r2SCAN+rVV10 run on CdAl2SnAs4 [I-4] finished: enthalpy of formation = -0.38 eV/atom
r2SCAN meta-GGA run on BaCr2Te4 [Pnma] finished: enthalpy of formation = -0.90 eV/atom
r2SCAN+rVV10 run on ordered In0.2Al0.8As [C2] finished: enthalpy of formation = -0.55 eV/atom
r2SCAN+rVV10 run on BiPtTiO6 [C2] finished: enthalpy of formation = -1.70 eV/atom
r2SCAN meta-GGA run on Zr3N [P6322] finished: enthalpy of formation = -1.04 eV/atom
r2SCAN+rVV10 run on Mn2GeSe5 [R-3m] finished: enthalpy of formation = -0.57 eV/atom
r2SCAN+U run on TlRuO4 [P21/c] finished: enthalpy of formation = -0.88 eV/atom
r2SCAN+rVV10 run on Cu2AgP2 [Cmcm] finished: enthalpy of formation = 0.16 eV/atom
r2SCAN meta-GGA run on Na2Zn2O3 [P4_12_12] finished: enthalpy of formation = -1.53 eV/atom
r2SCAN meta-GGA run on Eu3Cu2Se4 [C2/c] finished: enthalpy of formation = -1.53 eV/atom
r2SCAN meta-GGA run on W5Si2 [Cmmm] finished: enthalpy of formation = 0.09 eV/atom
r2SCAN meta-GGA run on K2LiCrH6 [P-3m1] finished: enthalpy of formation = -0.34 eV/atom
DFT (PBEsol) run on MnPtSi2 [P2_1/m] finished: enthalpy of formation = -0.56 eV/atom
r2SCAN meta-GGA run on GeMo2N4 [Cm] finished: enthalpy of formation = -0.41 eV/atom
r2SCAN meta-GGA run on MoMn2 [P6_3/mmc] finished: enthalpy of formation = 0.10 eV/atom
r2SCAN meta-GGA run on Pr4Mn8GeSi3C4 [Pmm2] finished: enthalpy of formation = -0.40 eV/atom
r2SCAN+rVV10 run on GaS2 [Ima2] finished: enthalpy of formation = -0.65 eV/atom
r2SCAN meta-GGA run on Ca3AgRuO6 [R-3c] finished: enthalpy of formation = -2.19 eV/atom
r2SCAN meta-GGA run on lanthanum [P4_2/mnm], NSP calculation finished: enthalpy of formation = 0.02 eV/atom
r2SCAN meta-GGA run on ScNbMoO7 [Cm] finished: enthalpy of formation = -2.79 eV/atom
r2SCAN meta-GGA run on Zn2WO5 [Pc] finished: enthalpy of formation = -1.95 eV/atom
r2SCAN meta-GGA run on Mn9RuSn2 [P-3m1] finished: enthalpy of formation = -0.03 eV/atom
r2SCAN meta-GGA run on niobium oxyphosphate [P4_12_12] finished: enthalpy of formation = -2.67 eV/atom
r2SCAN meta-GGA run on Co2SiPN4 [I-4] finished: enthalpy of formation = -0.50 eV/atom